DFT results

4H-SiC, complex formed by an interstitial hydrogen atom and substitutional vanadium on the silicon site, 4H polytype, charge 0, Cs symmetry, local vibrational mode: the 3rd highest of 3, in a phonon gap by DFT-r2SCAN (remark: its lab check passed, but had no case like this) → harmonic wavenumber 646 cm-1